Formula & Space group & System & Functional & Result \\
\hline
Zr2PdAl3 & R-3m & +3% uniaxial strain along [1-100], other dimensions held & DFT-PBEsol & electronic density of states near the Fermi level (within about 0.2 eV) 1.000 states/eV per atom; energy difference ΔE with respect to the unstrained lattice 10.68 meV per atom; uniaxial stress σ (positive in tension) 6.490 GPa \\
MoRhNi & P63/mmc & on the lattice of TaRhNi & TASK & electronic density of states near the Fermi level (within about 0.2 eV) 0.944 states/eV per atom; spin polarization near the Fermi level 59.87 %; maximum atom-resolved spin moment 0.710 μ_B \\
Li$_5$AgCu$_4$ & Cmmm & - & revTPSS & electronic density of states near the Fermi level (within about 0.2 eV) 0.317 states/eV per atom \\
TiVGe$_2$Si$_2$ & F222 & on the lattice of TiNbGe2Si2 & r²SCAN+SOC & electronic density of states near the Fermi level (within about 0.2 eV) 0.378 states/eV per atom \\
TaRh$_2$ & Cmmm & - & HSEsol+SOC & electronic density of states near the Fermi level (within about 0.2 eV) 0.305 states/eV per atom \\
LaScNi$_2$Sn$_2$ & P-3m1 & +2.25% shear strain between [11-20] and [0001] & HISS & electronic density of states near the Fermi level (within about 0.2 eV) 0.296 states/eV per atom; energy difference ΔE with respect to the unstrained lattice 1.620 meV per atom; shear stress 1.130 GPa \\
TiTaB$_2$ & Amm2 & - & r²SCAN+rVV10 & electronic density of states near the Fermi level (within about 0.2 eV) 0.359 states/eV per atom; ⟨v$_F$⟩ 4.981 10⁵ m/s; orientationally averaged unscreened plasma frequency 5.014 eV; mean ρ$_0$ × λ over crystal directions 10.99 10⁻¹⁶ Ω m² \\
NiAs-type ScTe & - & -1% biaxial strain in the (11-20) plane & DFT-PBEsol & electronic density of states near the Fermi level (within about 0.2 eV) 0.783 states/eV per atom; energy difference ΔE with respect to the unstrained lattice 1.840 meV per atom; average of the two in-plane principal stresses (tension taken as positive) -1.234 GPa \\